According to r2SCAN, the (11-20) facet of hexagonal vanadium monosulfide (space group P63/mmc) (remark: on (11−20), next to S and V) has a r2SCAN E_act for surface dissociation of N2 (gas-phase initial state) of 2.33 eV, a r2SCAN activation energy for dissociation of adsorbed N2 of 3.05 eV, a r2SCAN transition-state energy for N2 dissociation of 2.330 eV and a r2SCAN dissociative adsorption energy of N2 (adjacent fragments) of 1.19 eV.
At the r2SCAN level, the (001) surface of LuThSi2 (space group C2/c) (remark: on (001)) shows a r2SCAN E_act for surface dissociation of N2 (gas-phase initial state) of 0.00 eV.
At the r2SCAN level, the (11-21) facet of hexagonal Tc3N (space group P6322) (remark: on the second side of (11−21), next to Tc) shows a r2SCAN E_act for surface dissociation of N2 (gas-phase initial state) of 0.31 eV, a r2SCAN activation energy for dissociation of adsorbed N2 of 1.27 eV and a r2SCAN transition-state energy for N2 dissociation of 0.31 eV.
At the r2SCAN level, the (11-20) facet of trigonal Al2Ru3Sc (space group P-3m1) (remark: on (11−20), with the saddle 0.36 eV below the gas) shows a r2SCAN E_act for surface dissociation of N2 (gas-phase initial state) of 0.00 eV.
According to r2SCAN, the (001) facet of orthorhombic TcTa2B2 (space group Pmmn) (remark: on (001), with the saddle 0.68 eV below the gas) has a r2SCAN E_act for surface dissociation of N2 (gas-phase initial state) of 0.00 eV.
According to r2SCAN, the (010) surface of Nd2Ni2In (space group Cmmm) (remark: on the Nd side of (010), with the saddle 0.13 eV below the gas) has a r2SCAN E_act for surface dissociation of N2 (gas-phase initial state) of 0.00 eV.
According to r2SCAN, the (10-14) surface of HfTaC2 (space group R-3m) (remark: on (10−14), next to C, Hf and Ta) has a r2SCAN E_act for surface dissociation of N2 (gas-phase initial state) of 2.54 eV and a r2SCAN dissociative adsorption energy of N2 (adjacent fragments) of 0.70 eV.
According to r2SCAN, the (001) surface of Ba2EuZn2 (space group I4/mmm) (remark: on (001), with the saddle 0.34 eV below the gas) has a r2SCAN E_act for surface dissociation of N2 (gas-phase initial state) of 0.00 eV.